Computed values

[DFT-r2SCAN] Ru (hcp) sigma-7 (21-30)[0001] symmetric tilt boundary containing Si, one solute atom per 0.61 nm² (remark: not checked against measurements; the host has moments that may be an artifact): surface segregation energy from a substitutional site in bulk Ru, solute at its most stable site on either fracture surface (negative if bound) = -1.92 eV